Calculated properties

Crystal & Case & Theory & Remark & Result \\
\hline
the reaction ScCp3(g) + 5/2 [AlCl3]2(g) + 8 H2(g) → Al3Sc(s) + 2 AlCp(g) + CpH(g) + 15 HCl(g) & - & r2SCAN+rVV10//rev-vdW-DF2 & this method missed its lab check, putting depositions too far uphill & reaction energy from total electronic energies 22.84 eV; free energy of reaction, ΔGr, at 200 °C and a partial pressure of 1 bar for each gas 17.87 eV; free energy of reaction, ΔGr, at 300 °C and a partial pressure of 1 bar for each gas 16.86 eV; free energy of reaction, ΔGr, at 400 °C and a partial pressure of 1 bar for each gas 15.88 eV \\
surface reaction CH2CH_ads → C2H2_ads + H_ads on IrAl(110), Al/Ir termination & - & rev-vdW-DF2 & not checked against measurements & ΔrE for separately adsorbed species -0.55 eV \\
gaseous PMe2(iPr) & name: isopropyldimethylphosphine & B2GP-PLYP-D3(BJ)//ωB97X-D3(BJ) & - & IP_vert 8.28 eV \\
non-crystalline In-Zn oxide of metal composition In:Zn = 2:1 & O atom (bonded to 2 In and 1 Zn at 1.90 to 2.12 Å), defect-free, quenched sample 2 & HSE06 on r2SCAN geometries & such values missed their lab check; a learned potential made the glass & ¹⁷O C_Q 2.84 MHz \\
TiO2 in the rutile structure & (111) film at -3% biaxial strain, space group Cm & PBEsol & not checked against measurements & lowest Γ-point optical phonon frequency (24-atom cell, no LO-TO splitting) 52 1/cm; highest Γ-point optical phonon frequency (24-atom cell, without LO-TO splitting) 849 1/cm \\
gaseous Pd(acac)⁺ & singlet, cation of: (acetylacetonato)palladium & ωB97X-D3(BJ) & - & distance between the central Pd atom and a coordinating O atom 1.896 Å; angle subtended at Pd by two O atoms 97 ° \\
BBr adsorbed on Mo(110) & - & rev-vdW-DF2 & - & net atoms-in-molecules (AIM) charge of the adsorbate -0.72 e; Δφ on adsorption at 1.12 nm² per adsorbate -0.03 eV; harmonic ν_max of the adsorbate 728 1/cm \\
gas-phase dissociative electron attachment e⁻ + PdMe → Pd + CH3⁻ & - & B2GP-PLYP-D3(BJ)//ωB97X-D3(BJ) & not checked against measurements & 0 K thermochemical threshold energy 1.84 eV \\